Calculated properties

At the LAK on r²SCAN geometries level, an O atom (bonded to 3 In and 1 Ga at 1.91 to 2.35 Å) in amorphous indium gallium oxide with an atomic In:Ga ratio of 1:1 (defect-free, quenched sample 2) (remark: such values missed their lab check; a learned potential made the glass) shows a ¹⁷O quadrupolar coupling constant C_Q of -3.27 MHz.
At the LAK on r²SCAN geometries level, an O atom (bonded to 2 Ga and 1 Zn; 2.65 Å from the defect) at interstitial H (charge -1; as a hydroxyl; nearest metals Zn at 2.5 Å, Ga at 2.5 Å, In at 2.6 Å, In at 2.7 Å and Zn at 3.0 Å) in low-density non-crystalline InGaZnO₄ (mass density 5.24 g/cm³) (remark: such values missed their lab check; a learned potential made the glass; metals trap two of the electrons, and in HSE06 such forms are almost never as stable as charge +1; includes a lasting rearrangement of the glass) shows a ¹⁷O quadrupolar coupling constant C_Q of 5.26 MHz.
According to LAK on r²SCAN geometries, an O atom (bonded to 3 In and 1 Zn; 3.83 Å from the defect) at interstitial H (charge +1; as a hydroxyl; nearest metals Ga at 2.4 Å, In at 2.5 Å, Zn at 2.6 Å, In at 2.6 Å and Zn at 3.0 Å) in amorphous mixed oxide of indium, gallium and zinc in the atomic proportions 2:1:1 (remark: such values missed their lab check; a learned potential made the glass) has a ¹⁷O quadrupolar coupling constant C_Q of -2.17 MHz.
At the r²SCAN level, an O atom (bonded to 2 Ga and 1 Zn; 3.81 Å from the defect) at interstitial H (charge -1; as a hydroxyl; nearest metals Ga at 2.6 Å, Zn at 2.7 Å, Ga at 3.1 Å, Ga at 3.2 Å and Ga at 3.3 Å) in amorphous Ga-Zn oxide (Ga:Zn = 5:1) (remark: such values missed their lab check; a learned potential made the glass; metals trap two of the electrons, and in HSE06 such forms are almost never as stable as charge +1; includes a lasting rearrangement of the glass) shows a ¹⁷O quadrupolar coupling constant C_Q of 5.44 MHz and a quadrupole asymmetry parameter η of 0.07.
According to r²SCAN, an O atom (bonded to 1 In, 1 Ga and 1 Zn; 2.73 Å from the defect) at interstitial H (charge -1; as a hydroxyl; nearest metals Ga at 2.3 Å, Zn at 2.6 Å, Ga at 2.7 Å, Zn at 2.9 Å and Zn at 3.3 Å) in amorphous mixed oxide of indium, gallium and zinc in the atomic proportions 1:3:2 (remark: such values missed their lab check; a learned potential made the glass; metals trap two of the electrons, and in HSE06 such forms are almost never as stable as charge +1) has a ¹⁷O quadrupolar coupling constant C_Q of 4.04 MHz and a quadrupole asymmetry parameter η of 0.30.
At the r²SCAN level, an O atom (bonded to 2 Ga and 1 Zn; 3.82 Å from the defect) (the higher in coupling of 2 such) at interstitial H (charge +1; as a hydroxyl; nearest metals Zn at 2.3 Å, Zn at 2.5 Å, Zn at 2.5 Å, In at 2.6 Å and Ga at 2.7 Å) in amorphous mixed oxide of indium, gallium and zinc in the atomic proportions 1:1:4 (remark: such values missed their lab check; a learned potential made the glass) shows a ¹⁷O quadrupolar coupling constant C_Q of 4.91 MHz and a quadrupole asymmetry parameter η of 0.48.
According to r²SCAN, an O atom (bonded to 1 In, 1 Ga and 1 Zn; 2.81 Å from the defect) at interstitial H (charge +1; as a hydroxyl; nearest metals Zn at 2.5 Å, Zn at 2.6 Å, In at 2.8 Å, Zn at 2.8 Å and Zn at 2.9 Å) in amorphous mixed oxide of indium, gallium and zinc in the atomic proportions 1:1:2 (remark: such values missed their lab check; a learned potential made the glass) has a ¹⁷O quadrupolar coupling constant C_Q of 6.17 MHz and a quadrupole asymmetry parameter η of 0.57.
According to HSE06 on r²SCAN geometries, an O atom (bonded to 2 In and 1 Ga; 2.95 Å from the defect) at interstitial H (charge -1; as a hydroxyl; nearest metals In at 2.3 Å, Zn at 2.4 Å, In at 2.6 Å, In at 2.7 Å and In at 3.4 Å) in amorphous mixed oxide of indium, gallium and zinc in the atomic proportions 4:1:1 (remark: such values missed their lab check; a learned potential made the glass; it may ionize in a larger cell; metals trap two of the electrons, and in HSE06 such forms are almost never as stable as charge +1; includes a lasting rearrangement of the glass) has a ¹⁷O quadrupolar coupling constant C_Q of 3.66 MHz.